BaInVF6 (P3m1) was studied in optB88-vdW, where its largest local magnetic moment (spin contribution) equals 1.807 Bohr magnetons. Within GGA-PBEsol, the (100) Pt₄Pd₄Bi surface (I4/mmm) (8.5 Å film) is found to have a surface energy γ of 1.85 J m-2. Within HSE, neutral In on the Al site (InAl) (site 1 of 3) in InGaAl₃N₅ (Imm2) (50-atom cell) is found to have a calculated largest spacing between adjacent energy levels near the Fermi level of 3.126 eV and a calculated E_LUMO − E_HOMO of 3.126 eV. A neutral missing Cu atom (VCu) in CsCu₄S₃ (P4/mmm) (32-atom cell) was studied in r²SCAN, where its average outward breathing displacement of the defect's nearest neighbours equals -0.002 Å and its largest displacement of a host atom equals 0.164 Å. Within HISS+SOC, the (001) facet of marrite (AgPbAsS₃) (7.3 Å film) is found to have a calculated band gap of 2.14 eV. Ba substituting for La (8-fold site) in La4IrO7 (C2/m) (1 in 12) was studied in GGA-PBEsol, where its D(E) averaged from about 0.4 eV below to about 0.4 eV above EF equals 0.325 states/eV per atom. Y replacing In (YIn) in monoclinic In₂Ge₂O₇ (1 in 6) was studied in HSE (remark: doubtful: it includes the strain energy of another functional's geometry), where its substitution energy E_sub equals -5.74 eV. Within PET-MAD-S 1.6 (machine-learned potential), the (010) Ba₂Cu₂BiS₅ surface (C2/m) (4.0 Å film) is found to have a surface energy γ of 0.45 J m-2. Within PBEsol+DMFT, the (100) surface of LaRuNiAs2 (P4/nmm) (6.4 Å film) is found to have a largest paramagnetic-state d-shell local moment at long times of 0.247 Bohr magnetons, a maximum short-time (τ = 0) d-shell moment of 1.513 Bohr magnetons and a ratio of the quasiparticle effective mass to the band mass of 1.244. Measurements on undoped SrTa2O6 (orthorhombic, Pnma) find a band gap of 4.4 eV. Within HSE, Ru replacing Ta (RuTa) in α-SrTa₂O₆ (1 in 8) is found to have a calculated largest spacing between adjacent energy levels near the Fermi level of 2.617 eV, a calculated E_LUMO − E_HOMO of 2.617 eV, a total magnetic moment per cell of 3 Bohr magnetons and a largest local magnetic moment (spin contribution) of 1.778 Bohr magnetons. Within r²SCAN, Fe4Si7Ge (Imm2) is found to have a hole eff. mass (directional harmonic avg.) of 0.284 m_0, an isotropic shear modulus μ (Hill approximation) of 78.16 GPa, a modulus of elasticity (Hill average) of 198.8 GPa, an energy relative to the composition-weighted average of FeGe₂ and FeSi₂ in their P42/mnm forms of 7.596 meV/atom, a Hill-averaged Poisson ratio of 0.272 and a longitudinal sound velocity vl (polycrystalline) of 7.346 km/s. Within r2SCAN+rVV10, the (110) NbPdSi surface (Pnma) (8.1 Å film) (remark: doubtful: it includes the strain energy of another functional's geometry) is found to have a surface energy γ of 2.64 J m-2. Within MACE-MPA-0 (machine-learned potential), Cu₂HgSnSe₂S₂ (Fmm2) is found to have an atomic volume of 23.7 Å³/atom. Within rVV10, MnSeF (P3m1) is found to have a bulk modulus K of 37 GPa. Within HISS, Li replacing Ge (LiGe) in Ge₂N₂O (Cm) (1 in 12) is found to have a calculated E_LUMO − E_HOMO of 2.848 eV, a total magnetic moment per cell of 3 Bohr magnetons and a largest local magnetic moment (spin contribution) of 0.713 Bohr magnetons. ordered ZnSe₀.₂Te₀.₈ (I4̄) was studied in TPSS (remark: doubtful: it includes the strain energy of another functional's geometry), where its formation energy per atom equals -0.45 eV atom⁻¹. Within SevenNet-l3i5 (machine-learned potential), Ta₂Nb₄Al₇ (R3̄m) is found to have an elastic Debye temperature θD of 377.9 K. AgCuGa (P6̄m2) was studied in HISS, where its D(E) averaged from about 0.4 eV below to about 0.4 eV above EF equals 0.240 states/eV per atom. Within r²SCAN, the (010) TaO₂ surface (P2₁/c) (9.6 Å film) is found to have a VBM depth below vacuum of 4.67 eV. Within SCAN+rVV10, the (100) V₄Mo₅ surface (I4/mmm) (9.1 Å film) is found to have a workfunction of 3.93 eV. PtPd₁₄Cu (Amm2) was studied in r²SCAN, where its lattice parameter a equals 9.037 Å, its b-axis lattice constant equals 5.518 Å and its unit-cell parameter c equals 9.482 Å. Within HSE, Ba₃MgAg₂ (P4/mmm) is found to have a D(E) averaged from about 0.4 eV below to about 0.4 eV above EF of 0.791 states/eV per atom. Ni replacing Co (NiCo) (6-fold site) in Ta₆Co₇ μ phase (1 in 28) was studied in r2SCAN+rVV10, where its D(E) averaged from about 0.4 eV below to about 0.4 eV above EF equals 1.068 states/eV per atom. Within HSE, In₄GaAl₃N₈ (Pm) is found to have a calculated largest spacing between adjacent energy levels near the Fermi level of 2.072 eV and a calculated E_LUMO − E_HOMO of 2.072 eV. FeCo2Ga (Fm-3m) was studied in PBEsol+DMFT, where its largest paramagnetic-state d-shell local moment at long times equals 2.601 Bohr magnetons and its maximum short-time (τ = 0) d-shell moment equals 2.801 Bohr magnetons. the (010) Ti₆WAl₅ surface (Cmmm) (6.2 Å film) was studied in vdW-DF2, where its D(E) averaged from about 0.2 eV below to about 0.2 eV above EF equals 1.451 states/eV per atom. Sb substituting for Sn in Ag5InSn (P4/mmm) (1 in 4) was studied in HSE, where its D(E) averaged from about 0.4 eV below to about 0.4 eV above EF equals 0.298 states/eV per atom. Within GGA-PBEsol, the (110) MnGaB surface (Cmmm) (5.5 Å film) is found to have a workfunction of 4.57 eV. Sn replacing Zr (SnZr) in Zr₂ZnN (R3̄m) (1 in 14) was studied in HSE, where its substitution energy E_sub equals 2.11 eV. Within LDA, Se replacing F (SeF) in tetragonal MgF₂ (under -1% of biaxial strain in the (001) plane, 1 in 16) is found to have a total magnetic moment per cell of 1 Bohr magnetons and a largest local magnetic moment (spin contribution) of 0.364 Bohr magnetons. Within GGA-PBEsol, the (100) Rh₃Sn surface (I4/mmm) (7.9 Å film) is found to have a D(E) averaged from about 0.2 eV below to about 0.2 eV above EF of 1.006 states/eV per atom. Within HSEsol, FeCo₃Al₂ (P4/mmm) is found to have a D(E) averaged from about 0.4 eV below to about 0.4 eV above EF of 0.167 states/eV per atom, a spin polarization near EF of 32.21 % and a largest local magnetic moment (spin contribution) of 3.228 Bohr magnetons.